{"compound": "Co4Pt", "space_group": "I4/m", "system": "(110) surface, 4.0 Å film", "method": "r2SCAN", "workfunction [eV]": 4.13}
{"compound": "Ru5Rh", "space_group": "C2/m", "system": "(100) surface plane, 14.1 Å thick layer", "method": "PBEsol", "workfunction [eV]": 4.72}
{"compound": "Ta2W3", "space_group": "R-3m", "system": "(10-11) surface plane, 15.0 Å thick layer", "method": "r2SCAN", "workfunction [eV]": 3.55}
{"compound": "MoMn2Al", "system": "(110) film, about 8 Å thick", "method": "PBEsol", "workfunction [eV]": 4.82}
{"compound": "Ni3Al", "space_group": "P63/mmc", "system": "(0001) surface, 8.1 Å film", "method": "LDA", "workfunction [eV]": 5.23}
{"compound": "CaRh2Al2", "space_group": "P4/mbm", "system": "(100) surface plane, 11.1 Å thick layer", "method": "r2SCAN", "workfunction [eV]": 4.41}
{"compound": "ε-dititanium nitride", "space_group": "P42/mnm", "system": "(101) surface plane, 5.1 Å thick layer", "method": "r2SCAN", "workfunction [eV]": 2.96}
{"compound": "PdZn5", "system": "(010)-oriented film, t ≈ 12 Å, outermost Zn atoms replaced with Mg", "method": "PBEsol", "workfunction [eV]": 3.48}
{"compound": "TaW4Ir5", "space_group": "P4/mmm", "system": "(110) surface plane, 5.9 Å thick layer", "method": "r2SCAN", "workfunction [eV]": 4.83}
{"compound": "ZrAuIn", "space_group": "F-43m", "system": "(110) surface, 11.3 Å film", "method": "HSE06", "workfunction [eV]": 4.14}
{"compound": "BaCaLa", "space_group": "P4/nmm", "system": "(100) surface plane, 5.9 Å thick layer", "method": "HSE06", "workfunction [eV]": 2.57}
{"compound": "Ni2CuIn2", "space_group": "P3m1", "system": "(11-20) surface plane, 8.4 Å thick layer", "method": "BLYP", "workfunction [eV]": 4.08}
{"compound": "Ta3TiC4", "system": "(11-20) film, about 8 Å thick ({110} on the underlying cubic axes), with W for the outermost Ta", "method": "HSE06", "workfunction [eV]": 4.47}
{"compound": "NbFeGe", "space_group": "Pnma", "system": "(010) surface, 7.6 Å film", "method": "r2SCAN", "workfunction [eV]": 4.45}
{"compound": "La2ZnIn", "space_group": "P4/mmm", "system": "(110) surface, 13.3 Å film", "method": "PBEsol", "workfunction [eV]": 3.16}
{"compound": "RhPt4", "space_group": "R-3m", "system": "(10-11) surface, 4.8 Å film", "method": "r2SCAN", "workfunction [eV]": 5.66}